First-principles data

When Bi5O12V2 (C2/m) (FM spin arrangement) is calculated with WC, the hole eff. mass (directional harmonic avg.) is 1.276 m0 and the maximum local spin moment is 0.496 Bohr magnetons. When BaYCu2Sn2 (P-3m1) is calculated with vdW-DF-cx, the volume is 24.8 Å^3/atom. Measurements on GaAs (zincblende, F-43m) find a shear modulus of 48.8 GPa (isotropic polycrystal average) and a Young's modulus of 120 GPa. We ran GFN1-xTB (tight binding) on GaAs (P63/mmc) and found that its modulus of rigidity (Hill average) is 17.49 GPa, its aggregate Young's modulus Y (VRH) is 48.18 GPa, its C11 is 84.06 GPa, its C12 is 57.88 GPa, its C13 is 45.52 GPa and its C33 is 126.1 GPa. When FeIrLaSi2 (I-4m2) is calculated with GGA-PBEsol, the D(E) averaged from about 0.2 eV below to about 0.2 eV above E_F is 0.551 states/eV per atom. When Ta3Fe5 (R32) is calculated with GGA-PBEsol, the volume is 13.1 Å^3/atom. When MoN4RuTi2 (P-6m2) is calculated with HISS, the D(E) averaged from about 0.2 eV below to about 0.2 eV above E_F is 0.374 states/eV per atom. We ran TM on Sb4TeSe3Br4 (P3m1) (remark: doubtful: it includes the strain energy of another functional's geometry) and found that its formation energy per atom is -0.50 eV per atom. We ran HSE on RaAgSF (P4/nmm) (+1.5% uniaxial strain along [001]) and found that its volume is 22.6 Å^3/atom. When BaSrPb2S4 (P2/m) is calculated with WC, the calculated band-gap energy is 1.60 eV. When IrO3Ti (R-3m) is calculated with PBEsol+U, the D(E) averaged from about 0.2 eV below to about 0.2 eV above E_F is 0.560 states/eV per atom, the degree of spin polarisation around E_F is 62.44 % and the maximum local spin moment is 1.261 Bohr magnetons. We ran GGA-PBEsol on ordered Ga0.5Al0.5As0.25Sb0.75 (Fmm2) (ordered Amm2 structure) and found that its volume is 27.3 Å^3/atom. We ran vdW-DF on FeInNbRu (F-43m) (biaxially strained by -1.5% in the (001) plane) and found that its volume is 15.9 Å^3/atom. We ran PET-OMAD-S (machine-learned potential) on BiGaO8V2 (P-1) and found that its minimum optical phonon frequency ω_min at the Γ point (imaginary modes negative) is 57.86 cm⁻¹. When AlBGa3Sb5 (R3m) (under biaxial strain of +3% in the (0001) plane, other dimensions fixed) is calculated with GGA-PBEsol, the D(E) averaged from about 0.2 eV below to about 0.2 eV above E_F is 0.054 states/eV per atom, the total energy per atom referenced to zero strain is 18.98 meV per atom and the average in-plane stress (σ_xx + σ_yy)/2 (tensile > 0) is 3.571 GPa. When Fe7Pb (I4/mmm) is calculated with r²SCAN, the crystal density is 9.402 g/cm^3, the average nearest-neighbor distance is 2.531 angstrom, the a-axis length is 4.172 angstrom and the unit-cell edge length c is 12.14 angstrom. When ordered CdS0.5Se0.25Te0.25 (C2) is calculated with PET-MAD-S 1.6+D3(BJ) (machine-learned potential), the modulus of rigidity (Hill average) is 14.43 GPa, the aggregate Young's modulus Y (VRH) is 39.60 GPa, the highest Gamma-point phonon wavenumber of the calculated cell is 277.4 cm⁻¹, the relative energy E_rel (reference: P-4m2 ordering) is -3.609 meV per atom, the polycrystalline Poisson's ratio ν (Hill average) is 0.373 and the longitudinal sound velocity v_l (polycrystalline) is 3.645 km s⁻¹. We ran r²SCAN on Mn2Zn3Zr (P4/mmm) and found that its volume is 15.6 Å^3/atom. We ran GGA-PBEsol on NaYCo4O8 (F-43m) (-1% biaxial strain in the (001) plane) (remark: doubtful) and found that its hole eff. mass (directional harmonic avg.) is 5.470 m0. When ordered Cd0.5Zn0.5Te (Pmm2) is calculated with PET-OMat-S (machine-learned potential), the relative energy E_rel (reference: I-42d ordering) is 6.604 meV per atom. We ran PET-OMat-S (machine-learned potential) on Co4Ge4Ta3 (Immm) (remark: without LO-TO splitting) and found that its highest optical phonon frequency at Γ is 324 cm⁻¹. When Bi8PdRh2Zn (I4/mmm) is calculated with PBEsol+DMFT, the maximum PM-phase persistent d-shell moment is 0.040 Bohr magnetons, the largest equal-time local magnetic moment of any d shell is 1.125 Bohr magnetons and the quasiparticle mass enhancement is 1.031. When Ag4AlSc5 (P4/mmm) is calculated with r²SCAN, the bulk modulus K is 87 GPa. We ran rVV10 on C10Br8N2 (P21/c) (at 1 GPa) and found that its conduction-band effective mass is 1.72 m0. We ran HSE on Cu2Ga4VZr (P4mm) and found that its formation energy per atom is -0.22 eV per atom. When Ac2O3 (actinium oxide) (P-3m1) (biaxially strained by -3% in the (0001) plane) is calculated with r²SCAN, the calculated band-gap energy is 4.02 eV. When C4H11NO2Te (Pmn21) is calculated with G0W0+BSE, the binding energy of the lowest Q = 0 exciton is 1.526 eV, the energy of the first bright exciton is 4.667 eV and the refractive index at λ = 589 nm from the Bethe–Salpeter equation is 1.659. We ran HSE on CuGa2PS2 (I-4m2) and found that its calculated minimum direct band gap is 1.641 eV. When InNi3Sn2 (P6/mmm) is calculated with r²SCAN-L, the D(E) averaged from about 0.2 eV below to about 0.2 eV above E_F is 0.371 states/eV per atom. We ran GLLB-SC on GaSbSe (Cm) (at a pressure of 4 GPa) and found that its calculated minimum direct band gap is 2.022 eV. When Ag2BiS4Sc (P2/m) is calculated with r²SCAN, the a-axis length is 6.714 angstrom, the unit cell dimension b is 3.891 angstrom, the unit-cell edge length c is 6.849 angstrom, the crystal density is 5.934 g/cm^3, the average nearest-neighbor distance is 2.691 angstrom and the conventional unit cell angle β is 110.7 °. We ran mBJ on LaSF (lanthanum fluorosulfide) (P4/nmm) and found that its hole eff. mass (directional harmonic avg.) is 1.359 m0. We ran GGA-PBEsol on Ti2CoN2 (I4/mmm) (on the lattice of Hf2CoN2) (remark: doubtful) and found that its magnetic moment is 0.14 Bohr magnetons per atom.